| Crystal | System | Method | Remark | E$_{B}$(N 1s) (adsorbate-free surface E$_{vac}$ = 0, calibrated to one experimental line) [eV] | N 1s core-level shift with respect to the substrate line [eV] | ΔBE_initial(N 1s) vs. substrate peak [eV] | Final-state contribution to the N 1s core-level shift relative to the substrate peak [eV] |
|---|---|---|---|---|---|---|---|
| Si$_{3}$N$_{4}$(0001) (β phase, NH$_{2}$: 6.0 nm⁻², NH: 6.0 nm⁻²) | surface N atom (bonded to 2 H and Si, and to Al of the adsorbate; donating an H bond to N; level with the adsorbate-free surface's top heavy atom) beside intact adsorbed AlMe3, coverage 0.67 per nm² | r2SCAN ΔSCF on r2SCAN+rVV10 geometries | its lab check passed, but had no case like this | 402.70 | 2.28 | 1.52 | 0.76 |